DFT results

At the r2SCAN with spin–orbit coupling level, conduction electrons in orthorhombic KCN (Pmmn) shows a Seebeck coefficient at 300 K and a carrier concentration of 1e+18 cm⁻³ of -549 μV/K, a Seebeck coefficient at 300 K and a carrier concentration of 1e+19 cm⁻³ of -352 μV/K, a Seebeck coefficient at 300 K and a carrier concentration of 1e+20 cm⁻³ of -170 μV/K and a Seebeck coefficient at 300 K and a carrier concentration of 1e+21 cm⁻³ of -69 μV/K.
At the r2SCAN meta-GGA level, cubic SrLa2O4 (Fd-3m) shows an optical dielectric constant of 3.60, an ionic contribution to the dielectric constant of 13.3, an index of refraction of 1.90, a Δn of 0.000, an optical reflectivity at photon energies below E_g of 0.096 and an electronic polarizability volume of 15.2 Å³ per formula unit.
At the r2SCAN+rVV10 level, Al2TeSCl2 (Cm) shows a convex hull distance ΔE_hull of 59 meV/atom, an E_coh of 3.88 eV/atom, a ρ of 2.83 g/cm^3 and a heat of formation with spin-orbit effects included of -1.262 eV/atom.
At the r2SCAN meta-GGA level, triclinic NH4ZnBP2O8 (P-1) shows a percentage lattice strain Δa/a at 1% volume dilatation of 0.34, a percentage b-axis strain at 1% volumetric strain of 0.15 and a % change in c per 1% change in cell volume of 0.40.
At the r2SCAN with spin–orbit coupling level, tetragonal AgHg2AlSe4 (I-42m) (remark: The undoped crystal's own electrons and holes change the coefficient by 10 μV/K or more up to 10¹⁹ per cm³ at 600 K and up to 10²⁰ at 900 K, and the second set's often at heavier doping and lower temperature too. Those values, of which some even have their sign reversed, hang on the gap, and on giving electrons and holes the same relaxation time. r2SCAN usually makes a gap too narrow. HSE06 gives these bands a gap of 0.93 eV) shows a ratio of a-axis electrical conductivity to relaxation time at 300 K without doping of 0.00080 ×10¹⁸ per Ω m s, a ratio of a-axis electrical conductivity to relaxation time at 600 K without doping of 0.12 ×10¹⁸ per Ω m s, a ratio of a-axis electrical conductivity to relaxation time at 900 K without doping of 0.77 ×10¹⁸ per Ω m s, an intrinsic electrical conductivity in the c direction divided by the relaxation time at 300 K of 0.00079 ×10¹⁸ per Ω m s, an intrinsic electrical conductivity in the c direction divided by the relaxation time at 600 K of 0.12 ×10¹⁸ per Ω m s and an intrinsic electrical conductivity in the c direction divided by the relaxation time at 900 K of 0.74 ×10¹⁸ per Ω m s.
At the r2SCAN meta-GGA level, Ti3SiN4 (Pm-3m) shows a B of 248 GPa.
At the HSE06 with spin–orbit coupling level, conduction electrons in CuAu-ordered Ga2SbAs (P-4m2) shows a maximum PF/τ at 300 K with a Seebeck coefficient of at least 100 μV/K in magnitude of 3.3 ×10¹⁰ W/(m K² s), a maximum PF/τ at 600 K with a Seebeck coefficient of at least 100 μV/K in magnitude of 11 ×10¹⁰ W/(m K² s) and a maximum PF/τ at 900 K with a Seebeck coefficient of at least 100 μV/K in magnitude of 26 ×10¹⁰ W/(m K² s).
At the HSE06 with spin–orbit coupling level, holes in monoclinic ZrMo2O8 (C2/m) shows a Seebeck coefficient at 600 K and a carrier concentration of 1e+18 cm⁻³ of 764 μV/K, a Seebeck coefficient at 600 K and a carrier concentration of 1e+19 cm⁻³ of 566 μV/K, a Seebeck coefficient at 600 K and a carrier concentration of 1e+20 cm⁻³ of 369 μV/K and a Seebeck coefficient at 600 K and a carrier concentration of 1e+21 cm⁻³ of 182 μV/K.
According to r2SCAN+U, monoclinic LiVP2O7 (P2_1) (at T = 300 K) has a κ_L along a in a single 100 nm grain of 4.0 W/(m K), a single-grain lattice thermal conductivity κ_l (b axis, 100 nm grain) of 3.3 W/(m K) and an intragrain lattice thermal conductivity along c for a grain size of 100 nm of 3.2 W/(m K).
According to r2SCAN+rVV10, Ga2Se2S (I41md) (at 600 K) has a cubic-to-harmonic force ratio in percent at classical thermal displacements of 26, a 4ph percentage of the scattering rate of heat-carrying modes of 36 and a percentage of κ_lat carried by phonon coherences of 15.
At the r2SCAN meta-GGA level, monoclinic AgRu(PO4)2 (C2/m) (at T = 600 K) shows a frequency at which the normalised accumulated lattice thermal conductivity for 100 nm crystallites reaches 50% of 111 cm-1 and a frequency at which the normalised accumulated lattice thermal conductivity for 100 nm crystallites reaches 90% of 351 cm-1.
According to r2SCAN+rVV10, tetragonal Cd2SnSiAs4 (I-4) (at T = 300 K) has a frequency at 50% cumulative lattice thermal conductivity of 28 cm-1 and a frequency at 90% cumulative lattice thermal conductivity of 76 cm-1.